Simulation summary

GeV₂C₂Sn (I-4m2, No. 119)
functional: LDA
magnetic moment: 0.5 μ_B/atom

TlUF6 (R-3)
functional: SOGGA
magnetic moment: 0.1 μ_B/atom

Ti₂Mo₅Co (Pmmm, No. 47)
functional: PBEsol
magnetic moment: 0.1 μ_B/atom

Cr2Se2ClI (Pmm2), +2% biaxial strain in the (001) plane
functional: MVS
magnetic moment: 1.0 μ_B/atom